Simulation summary

Formula & System & Method & Remark & Ni self-force constant along the softest principal axis [eV/Å²] & on-site force constant of Ni along the intermediate principal axis [eV/Å²] & on-site IFC of Ni (stiffest axis) [eV/Å²] \\
\hline
zinc-blende BAs & Ni atom occupying a B lattice site (Ni(B)), in the q = +1 charge state & PBEsol & rough, as its electronic state depends on the k-points; the force constants are rough; sensitive to a small gap between the defect's levels & 12.7 & 12.8 & 21.7 \\